Calculated properties

compound & symmetry & method & remark & energy of mixing from ReSb4 and MnSb4 in the P-1 structure [meV/atom] \\
\hline
ReMnSb8 & #1 & MACE-MPA-0 (machine-learned potential) & doubtful: the cell and its end members may not have kept one structure & 7.124 \\